Computed values

| Formula | System | Functional | Remark | Average initial-state O 1s BE shift vs. the same atoms in the defect-free cell [eV] |
|---|---|---|---|---|
| amorphous In-Ga-Zn oxide (In:Ga:Zn = 1:4:1) | 12 O atoms (those within 4 Å of the defect) at an O vacancy (charge +2; the missing O was bonded to 1 In, 2 Ga and 1 Zn; nearest metals Ga at 1.9 Å, Zn at 2.2 Å, In at 2.3 Å, Ga at 2.4 Å and Ga at 3.5 Å) | r2SCAN | not checked against measurements; a learned potential made the glass; includes a lasting rearrangement of the glass; without the cell's charged background, about 0.2 eV higher per unit of positive charge | 0.15 |
| amorphous In-Zn-O with In:Zn = 5:1 | 18 O atoms (those within 4 Å of the defect) at an O vacancy holding two H (charge 0; as two H on metals; the missing O was bonded to 3 In; nearest metals In at 2.0 Å, In at 2.1 Å, In at 2.2 Å, In at 3.3 Å and Zn at 3.3 Å) | r2SCAN | not checked against measurements; a learned potential made the glass | 0.02 |
| a-InGaZnO (In:Ga:Zn = 5:1:3) | 11 O atoms (those within 4 Å of the defect) at interstitial H (charge -1; as H on metal; nearest metals Zn at 1.7 Å, In at 1.9 Å, Zn at 2.5 Å, Ga at 2.9 Å and In at 3.2 Å) | r2SCAN | not checked against measurements; a learned potential made the glass; usually not the lowest form at this charge; without the cell's charged background, about 0.2 eV higher per unit of positive charge | -0.15 |
| amorphous In-Zn-O with In:Zn = 1:2 | 11 non-hydroxyl O atoms (those within 4 Å of the defect) at interstitial H (charge +1; as a hydroxyl; nearest metals Zn at 2.4 Å, Zn at 2.5 Å, Zn at 2.6 Å, Zn at 2.7 Å and In at 2.7 Å) | r2SCAN | not checked against measurements; a learned potential made the glass; without the cell's charged background, about 0.2 eV higher per unit of positive charge | 0.07 |